Computed values

## ScGe2SbTe5 [P3m1], ε_biax = +1% in the (0001) plane
GGA-PBE results
effective mass of electrons: 0.27 m_0

## W5Co [Cmmm]
GGA-PBE results
density of states within about 0.2 eV of the Fermi energy: 0.871 states/eV per atom
spin polarisation in the vicinity of the Fermi level: -17.23 %
largest atomic spin magnetic moment: 1.294 μ_B